DFT results

Within LDA, Cu1 O1 S1 Sc1(101) (space group P4/nmm, no. 129) (thickness t = 16.5 Å) is found to have a γ_surf of 0.7 J/m².